Calculated properties

1. an O vacancy with added N near the interface of amorphous Al2O3 on amorphous InGa3Zn2O8, 1.2 Å into the amorphous Al2O3 from interface 1: HSE (remark: one site in one model; shallow levels aren't counted; the passivant doesn't stay bonded at the defect; includes a wider rearrangement of the stack; a more oxidized form may be more stable; a charge that is stable in HSE06 wasn't tried in r2SCAN) stable charge state q at EF = EV (amorphous InGa3Zn2O8) 5 e
2. hydrogen-terminated silicon (100)-(2×1) with one hydrogen atom at each end of every dimer, band of the symmetric Si-O stretch of O bonded to C and Si (mixed with the skeletal bend at CH bonded to two C; the lower in wavenumber of 2 such; one mode per cell) at the reacting site after the step Si-H* + SiPh(OMe)3 → Si-SiPh(OMe)2* + MeOH, cell area 1.2 nm²: GGA-PBEsol (remark: the product may have lower forms) average length of the bonds undergoing the stretching vibration 1.654 Å
3. F migration toward the interior of CoAl at its Al/Co-terminated (110) facet, the most weakly bound atom of an adsorbed layer of 10.3 F atoms/nm² (7 per cell), with the others left on the surface, from its most stable site on the surface to that 2.15 to 4.3 Å deep: rev-vdW-DF2 (remark: not checked against measurements; magnetic, but relaxed without spin; metastable, as a structure with another adatom moved lies lower; the saddle leads to a state with another adatom moved) energy barrier for the entire pathway, neglecting zero-point vibrational energy 3.92 eV, ZPE correction to the activation energy 0 eV, prefactor of the rate constant at 300 °C 3.2e+12 s⁻¹
4. gaseous Nb(NEt2)2, name: bis(diethylamido)niobium: binary-encounter-Bethe (BEB) theory on G0W0 levels//ωB97X-D3(BJ) (remark: not checked against measurements) Maxwellian electron-impact ionization rate coefficient at Te = 2 eV 3.4e-15 m³/s, Maxwellian electron-impact ionization rate coefficient at Te = 3 eV 1.6e-14 m³/s, Maxwellian electron-impact ionization rate coefficient at Te = 5 eV 7.1e-14 m³/s, Maxwellian electron-impact ionization rate coefficient at Te = 10 eV 3e-13 m³/s
5. a free-standing (001) film of 6 cation layers cut from polar orthorhombic (Pca21) ZrO2, polar axis c, 1×2 cell, with 2 × (OH⁻ added on the positive face and H⁺ added on the negative face), doped with 1 Sn for Zr per 53 Å² cell, dopants in the outermost cation layer at the polarization's negative face: r2SCAN+rVV10 (remark: this method missed its lab check) segregation energy from the film's middle (negative if favorable) -0.230 eV per Sn
6. HfF4(100) plus one HfF4 unit, reaction Hf* + 4 F* + 4 CH3OH(g) → Hf(OCH3)4(g) + 4 HF(g) at the added Hf atom (originally bonded to 6 F), 1.52 nm² surface cell: RPBE//r2SCAN+rVV10 (remark: r2SCAN+rVV10 missed its lab check on which materials etch) ΔE_rxn per atom removed (overall reaction) 1.98 eV
7. cubic indium(III) oxide, P_{O} center, charge +2, spin 1/2, about C1 symmetry, nucleus: P with 1 O at 1.61 Å and 3 In at 2.36 to 2.74 Å, part of the defect and with the most spin: HSE (remark: this charge is never the stable one) spin density integrated over the atom's Voronoi cell 0.601 electrons, local s-channel spin population (PAW-sphere projection) 0.010 electrons, spin-up minus spin-down p occupation in the atom's PAW sphere 0.321 electrons, d-projected spin magnetization within the atom's PAW sphere 0.009 electrons
8. the reaction Mo((CH3)3CN)2Cl2* → Mo(CH3C(CH2)(CH3)N)((CH3)3CN)Cl2* + H* on Mo(110) precovered with 5.7 CH3 per nm², 1.75 nm² cell: r2SCAN+rVV10//rev-vdW-DF2 (remark: the same calculation in rev-vdW-DF2 missed its lab check on clean surfaces' barriers; a ligand has nearly left the adsorbed molecule) reaction barrier measured from the adsorbed reactant 0.95 eV
9. amorphous Si2N2O surface with 1.7 NH2/nm², 3.4 OH/nm² and 3.4 NH/nm², etch step (*N)(*O)2Si(OH) + H2O(g) + H2O(g) → (*N)(*O)Si(OH)2 + *OH + H2O(g) (H2O breaking the Si-O back bond, with a second H2O as the proton's relay), Si site, reactant r(Si-O) = 1.62, 1.63, 1.63 Å and r(Si-N) = 1.71 Å, rupture of the 1.63 Å bond, A_cell = 1.18 nm²: RPBE//r2SCAN+rVV10 (remark: not checked against measurements; a better way to the gas may need less; its edge-sharing tetrahedra may be unusually reactive; one patch of a glass that a learned potential made; one site of one small amorphous model; the surface is metastable, as it has a lower form) E_des of the gaseous product 0.47 eV
10. the aqueous cleavage of the Si-Si bond of SiHF2-SiH3 (a cluster model of silicon) by acid hydrolysis with H3O⁺, 3 further explicit waters, etchant at 1 mol/L, associative path: PBE0-D3(BJ)/SMD//B3LYP-D4 (remark: this method missed its lab check; the change with temperature is unreliable; probably too high, as the hydronium must stay beside the bond) log10 of the per-bond transition state theory rate in s⁻¹ at 80 °C in 1 M etchant -10.6, log10 of the per-bond transition state theory rate in s⁻¹ at 160 °C in 1 M etchant -8.2
11. cubic tantalum (Im-3m), Nb_{Ta}–V_{Ta} center, in the most stable geometry along its diffusion pathway: GGA-PBEsol (remark: a rival form or path lies close; this method missed its lab check) V_rel -7.9 Å^3
12. TiSi (Pnma), Ir on Si's site, rich limits set by the pure elements or spontaneous vacancies, ignoring other compounds: optB86b-vdW on r2SCAN geometries (remark: not checked against measurements) heat of solution of bulk iridium at the Ti-rich limit -0.73 eV, heat of solution of bulk iridium at the Si-rich limit 0.81 eV
13. amorphous SiO2 with 4.1 OH per nm², band of the bend of OH bonded to Hf and Si (the higher in wavenumber of 2 such; one mode per cell) at the reacting site before the step (O)2HfCl2* + H2O → (O)2HfCl(OH)* + HCl (earlier: HfCl4 binds at O-H and loses Cl as HCl, then the grafted group loses Cl as HCl to another O-H), 1.5 nm² cell: rev-vdW-DF2 (remark: such values missed their lab check in r2SCAN+rVV10; one small patch, and a learned potential made the glass) harmonic frequency ω 998 1/cm
14. the reaction CoH(tmeda)Cl* → Co(tmeda)Cl* + H* on Co(0001), tmeda: tetramethylethylenediamine: harmonic transition-state theory on RPBE//rev-vdW-DF2 (remark: a pose with a barely broken bond is lower; only an estimate, as no saddle converged) log10 of the reverse rate constant in s⁻¹ at 300 °C, per site at unit coverages 9.1
15. Al0.75Sc0.25N in the flat-layer P6_3/mmc-type hexagonal structure (planarity imposed), cation sites 6.25% occupied by Zr and 2.08% vacant for charge neutrality, epitaxially strained to the (0001) plane of the wurtzite phase at +2% biaxial strain, single Al32Sc12Zr3N48 SQS: r2SCAN+rVV10 (remark: not checked against measurements) relative energy with respect to the wurtzite film 102.5 meV per formula unit
16. monoclinic arsenic selenide, Ni_{As} center, site 4e (3 × Se, mean bond length 2.42 Å): r2SCAN+rVV10 with HSE06 band edges (remark: a charge may not be stable; a further charge may be stable; this method missed its lab check) minimum stable charge state -3 e
17. SiH2 adsorbed on Si-terminated Mo3Si(110) precovered with 14.8 Si per nm², 1.35 nm² cell: rev-vdW-DF2 (remark: the surface itself rearranges; an adsorbed state may be short-lived; the layer has a lower arrangement that the search missed) shortest Si(adsorbate)–Si(surface) bond length 2.35 Å, Si–H bond distance in the adsorbate 1.50 Å
18. the transition state in the aqueous cleavage of the Ge-Ge bond of GeH(GeH3)(OH)-GeH3 (a cluster model of germanium) by HF2⁻ with NH4⁺, 3 further explicit waters, etchant at 1 mol/L, its parts already together, direct path with no adduct; at this point: Ge-F forms, Ge-Ge breaks and H transfer: ωB97M-V/SMD//B3LYP-D4 WBI of the Ge–Ge bond to the leaving group 0.46, q_IAO(central Ge) 0.88 e, partial charge on the leaving germanium from intrinsic atomic orbital analysis -0.19 e, Wiberg index for the partially formed Ge-F bond 0.39
19. a single H adatom on bare ZrN(100): transition-state theory on RPBE with r2SCAN+rVV10's prefactor (remark: the same calculation in r2SCAN+rVV10 missed its lab check on barriers; the program warned about an electronic state) site-to-site jump frequency per path along the easiest direction at 25 °C 3.6e+07 s⁻¹, site-to-site jump frequency per path along the easiest direction at 100 °C 4.3e+08 s⁻¹, site-to-site jump frequency per path along the easiest direction at 250 °C 7.1e+09 s⁻¹, site-to-site jump frequency per path along the easiest direction at 400 °C 3.4e+10 s⁻¹
20. neutral hydrolysis in water of the Hf–O bond in the Hf silicate cluster model HfF3–OSi(OH)3, hydrolysis in pure H₂O, 3 explicit waters in addition to the reactants: r2SCAN-D4/SMD//B3LYP-D4 (remark: this method missed its lab check; the change with temperature is unreliable; the metal has fewer neighbors than in many solids, so may react far more easily than its film; the metal may hold too few waters; ωB97M-V's barriers on metals are below measured ones; forms with a further bridge, which can be much lower, were left out) log10 of the per-bond transition state theory rate in s⁻¹ at 80 °C in pure H2O 4.3, log10 of the per-bond transition state theory rate in s⁻¹ at 160 °C in pure H2O 5.8
21. zinc-blende indium phosphide (F-43m), O_{P}–O_{P} center, charge 0, atom: P with 4 In at 2.54 to 2.74 Å, 4.3 Å from the defect: HSE06 ΔSCF on r2SCAN geometries (remark: such values missed their lab check, which had only other elements; one k-point can split like atoms by about 0.3 eV) P 2p binding energy shift with respect to the pristine bulk -0.34 eV
22. Y-doped GaAs (F-43m, 6.25% of Ga sites substituted, 1.4×10²¹ cm⁻³), neutral dopants in a periodic supercell, undoped r2SCAN lattice parameters, without SOC: TASK on r2SCAN geometries (remark: not checked against measurements) doped-to-undoped conduction band velocity ratio at the filling level for one electron per dopant, corrected for supercell band folding 0.94, unfolded conduction-band spectral weight at the Fermi level expected for one electron per dopant 80 %, relative Y weight in conduction-band states at the one-electron-per-dopant filling level 9.8 %, fraction of the conduction band on the replaced host atom prior to doping, at the filling level for one electron per dopant 3.9 %
23. clean Ge(100)-p(2×2) with buckled dimers, reaction ZrCp(NMe2)3 → Zr(C5H5)(NMe2)2* + NMe2* (dissociative adsorption), 1.28 nm² surface cell: r2SCAN+rVV10 (remark: this method missed its lab check on barriers; a higher saddle may lie on the way; the saddle covers only a later part of the step) ΔE‡ (from the start of the path) 0.04 eV, ΔETS with reactants at infinite separation as reference -1.86 eV, Ea,overall (largest energy increase from any state to a later one) 0.04 eV
24. the gas-phase protolysis Ni(tmeda)Cl2 + (CH3)2NNH2 → Ni(CH3N(CH3)NH)(tmeda)Cl + HCl, tmeda: tetramethylethylenediamine: collision-limit rate theory on ωB97M-V//ωB97X-D3(BJ) (remark: this method missed its lab check on rates; no saddle was found, and the real rate may be far lower; a ground state's spin is unsure) log₁₀ of an upper limit to the reaction efficiency per collision at 100 °C in the high-pressure limit -19.7, log₁₀ of an upper limit to the reaction efficiency per collision at 200 °C in the high-pressure limit -15.9, log₁₀ of an upper limit to the reaction efficiency per collision at 300 °C in the high-pressure limit -13.4, log₁₀ of an upper limit to the reaction efficiency per collision at 400 °C in the high-pressure limit -11.7